Simulation summary

When W (Im-3m) (-2.25% uniaxial strain along [111], other dimensions held) is calculated with DFT-PBEsol (remark: doubtful), the energy relative to the unstrained structure is 15.95 meV/atom.

We ran DFT-PBEsol on Ge1 Hf1 O8 Si2 (P3) (+0.8% (0001) biaxial strain) and found that its energy relative to the unstrained structure is 0.064 meV/atom and its average in-plane normal stress (+ tensile, − compressive) is 0.315 GPa.

When ordered In<sub>0.625</sub>Ga<sub>0.375</sub>Se<sub>0.875</sub>S<sub>0.125</sub> (P3m1) (+2.4% (0001) biaxial strain) is calculated with rev-vdW-DF2, the energy relative to the unstrained structure is 7.465 meV/atom and the average in-plane normal stress (+ tensile, − compressive) is 1.771 GPa.

When Ba2 In1 P2 (Cmc2<sub>1</sub>) (+1.5% biaxial strain in (001), no Poisson relaxation) is calculated with DFT-PBEsol, the energy relative to the unstrained structure is 3.094 meV/atom and the average in-plane normal stress (+ tensile, − compressive) is 1.111 GPa.

When Cu1 Ge2 Mn1 Sr1 (I-4m2) (ε = +3% along [001], all other strain components zero) is calculated with DFT-PBEsol, the energy relative to the unstrained structure is 5.246 meV/atom and the σ<sub>uniaxial</sub> (tensile > 0) is 3.152 GPa.

We ran MACE-MPA-0+D3(BJ) (machine-learned potential) on O5 Sc2 Sr2 (P4/mmm) (-0.75% (100) biaxial strain) and found that its energy relative to the unstrained structure is 0.371 meV/atom and its average in-plane normal stress (+ tensile, − compressive) is -0.602 GPa.

We ran PET-OMat-S (machine-learned potential) on Al6 Ca1 Sc1 (P4/mmm) (+3% biaxial strain in (001), no Poisson relaxation) and found that its energy relative to the unstrained structure is 16.14 meV/atom and its average in-plane normal stress (+ tensile, − compressive) is 4.203 GPa.

We ran DFT-PBEsol on Al1 In1 O3 (R3c) (-1% (10-10) biaxial strain) and found that its energy relative to the unstrained structure is 2.084 meV/atom and its average in-plane normal stress (+ tensile, − compressive) is -3.286 GPa.

When Al2 N4 Sn1 Zn1 (Pm) (+2% biaxial strain in (001), no Poisson relaxation) is calculated with DFT-PBEsol, the energy relative to the unstrained structure is 11.16 meV/atom and the average in-plane normal stress (+ tensile, − compressive) is 7.747 GPa.

When ZrSeS (P-4m2) (+0.5% uniaxial strain along [100]) is calculated with PET-MAD-S 1.6 (machine-learned potential), the energy relative to the unstrained structure is 0.132 meV/atom and the σ<sub>uniaxial</sub> (tensile > 0) is 0.345 GPa.

When Ag5Te2Se (C2/c) (+2.4% biaxial strain in the (001) plane, other dimensions held) is calculated with DFT-PBEsol, the energy relative to the unstrained structure is 7.554 meV/atom and the average in-plane normal stress (+ tensile, − compressive) is 1.955 GPa.

When Al4CO4 (Cmc21) (+1% uniaxial strain along [001]) is calculated with MACE-MPA-0 (machine-learned potential), the energy relative to the unstrained structure is 0.599 meV/atom and the σ<sub>uniaxial</sub> (tensile > 0) is 1.541 GPa.

We ran EAM (force field) on alpha2-Ti<sub>3</sub>Al (+5.4% shear, axes [1-100] and [0001]) and found that its energy relative to the unstrained structure is 3.930 meV/atom and its stress in shear is 1.267 GPa.

We ran DFT-PBEsol on ordered Mg<sub>0.5</sub>Zn<sub>0.25</sub>Hg<sub>0.25</sub>Se (Cm) (ε = +2% along [100], all other strain components zero) and found that its energy relative to the unstrained structure is 2.604 meV/atom and its σ<sub>uniaxial</sub> (tensile > 0) is 1.670 GPa.

When SiCl3 (R-3) (+1.5% shear strain between [1-100] and [11-20]) is calculated with HSE06+D3, the energy relative to the unstrained structure is 0.073 meV/atom and the stress in shear is 0.050 GPa.

When O4 Si1 Zr1 (I4<sub>1</sub>/amd) (+1% (110) biaxial strain) is calculated with SevenNet-0 (machine-learned potential), the energy relative to the unstrained structure is 2.094 meV/atom and the average in-plane normal stress (+ tensile, − compressive) is 2.950 GPa.

When Ge1 Sb2 Te4 (R3m) (uniaxially strained by +1.2% along [11-20]) is calculated with r²SCAN+rVV10, the energy relative to the unstrained structure is 0.819 meV/atom and the σ<sub>uniaxial</sub> (tensile > 0) is 0.709 GPa.

We ran EAM (force field) on NiAl3 (Pmmm) (-2.4% biaxial strain in the (010) plane) and found that its energy relative to the unstrained structure is 6.773 meV/atom and its average in-plane normal stress (+ tensile, − compressive) is -3.736 GPa.

We ran MACE-MPA-0 (machine-learned potential) on Al1 Co2 Ta1 (Fm-3m) (+2% (110) biaxial strain) and found that its energy relative to the unstrained structure is 11.07 meV/atom and its average in-plane normal stress (+ tensile, − compressive) is 6.500 GPa.

We ran MACE-MPA-0 (machine-learned potential) on Mo3 Ta1 W1 (Cm) (-3.6% (001) biaxial strain) and found that its energy relative to the unstrained structure is 60.63 meV/atom and its average in-plane normal stress (+ tensile, − compressive) is -17.56 GPa.

We ran DFT-PBEsol on TiPdGe (Pnma) (+0.5% uniaxial strain along [001]) and found that its energy relative to the unstrained structure is 0.258 meV/atom and its σ<sub>uniaxial</sub> (tensile > 0) is 1.117 GPa.

When B4 Mn1 (Immm) (+2.4% (100) biaxial strain) is calculated with PET-OMat-S (machine-learned potential), the energy relative to the unstrained structure is 15.95 meV/atom and the average in-plane normal stress (+ tensile, − compressive) is 14.01 GPa.

We ran PET-OMat-S (machine-learned potential) on AlB2-type ZrB<sub>2</sub> (uniaxially strained by -2% along [1-100]) and found that its energy relative to the unstrained structure is 6.832 meV/atom and its σ<sub>uniaxial</sub> (tensile > 0) is -10.72 GPa.

We ran MACE-MPA-0 (machine-learned potential) on Mg1 O8 P2 Sn1 (C2/m) (+0.5% (010) biaxial strain) and found that its energy relative to the unstrained structure is 0.244 meV/atom and its average in-plane normal stress (+ tensile, − compressive) is 0.644 GPa.

When ordered In<sub>0.8</sub>Al<sub>0.2</sub>As (Cm) (+1.5% (100) biaxial strain) is calculated with DFT-r2SCAN, the energy relative to the unstrained structure is 4.355 meV/atom and the average in-plane normal stress (+ tensile, − compressive) is 1.701 GPa.

We ran MS2 on Al2 Ba1 O4 (P6<sub>3</sub>22) (uniaxially strained by +2.4% along [0001]) and found that its energy relative to the unstrained structure is 4.979 meV/atom and its σ<sub>uniaxial</sub> (tensile > 0) is 4.672 GPa.

We ran DFT-HSE06 on Nb (Im-3m) (+1.8% shear strain between [110] and [001]) (remark: doubtful: the k-mesh, or the interpolation on it, may be too coarse) and found that its energy relative to the unstrained structure is -0.593 meV/atom and its stress in shear is -0.156 GPa.

We ran DFT-PBEsol on ordered In<sub>0.6</sub>Ga<sub>0.4</sub>As (C2) (+2.4% (100) biaxial strain) and found that its energy relative to the unstrained structure is 8.088 meV/atom and its average in-plane normal stress (+ tensile, − compressive) is 2.149 GPa.

When Mn1 Pd5 Si1 (P4/mmm) (+1.2% (001) biaxial strain) is calculated with MACE-MPA-0 (machine-learned potential), the energy relative to the unstrained structure is 2.976 meV/atom and the average in-plane normal stress (+ tensile, − compressive) is 2.516 GPa.

When 27H-SiC (uniaxially strained by +1% along [11-20]) is calculated with DFT-PBEsol, the energy relative to the unstrained structure is 1.469 meV/atom and the σ<sub>uniaxial</sub> (tensile > 0) is 4.524 GPa.

We ran DFT-PBEsol on a two-dimensional structure of ordered SnSe<sub>0.5</sub>Te<sub>0.5</sub> (ε<sub>biax</sub> = +1.2% in plane) and found that its energy relative to the unstrained structure is 2.382 meV/atom and its mean in-plane stress (σ<sub>xx</sub> + σ<sub>yy</sub>)/2 (negative in compression) is 1.433 N/m.

When Ag2 Cu1 In1 S4 (I-42m) (+1.6% (001) biaxial strain) is calculated with PET-OMat-S (machine-learned potential), the energy relative to the unstrained structure is 1.403 meV/atom and the average in-plane normal stress (+ tensile, − compressive) is 0.611 GPa.